First-principles data

| Crystal | Symmetry | Case | Method | Result |
|---|---|---|---|---|
| WMo2O8 (tungsten molybdenum oxide) | P-3m1 | (0001)-plane biaxial strain: +1.5% | DFT-HSE06 | density of electronic states g(E) within roughly 0.4 eV on either side of the Fermi level 0.227 states/eV per atom |
| TiPtGe | P63mc | - | SOGGA | theoretical VBM–CBM gap 0.00 eV |
| Mo-W-Rh compound Mo2WRh5 | Amm2 | - | DFT (LDA) | density of electronic states g(E) within roughly 0.4 eV on either side of the Fermi level 0.784 states/eV per atom |
| Y-Lu-Al compound YLu3Al4 | Im-3m | - | DFT-r2SCAN | atomic volume 21.8 Å3/atom |
| BaYB2O6 | R-3 | on the lattice of BaScB2O6 | DFT-PBEsol | lowest zone-centre optic mode frequency (negative when imaginary) -66.76 cm^-1 |
| AlNbO4 (aluminum niobate) | Cmmm | - | DFT-HSE06 | theoretical minimum direct energy gap 3.052 eV |
| Ta-Nb-In compound TaNbIn | I4mm | - | DFT-r2SCAN | e-ph resistivity at 300 K (I ∥ ab) 19.33 uOhm cm; ρph(300 K) along c 90.97 uOhm cm; electron-phonon coupling constant λ 0.413; electron mean free path (EMFP) at 300 K 5.139 nm |
| Ge2Sb2Se5 | R3m | - | DFT-HSE06 | theoretical minimum direct energy gap 0.400 eV |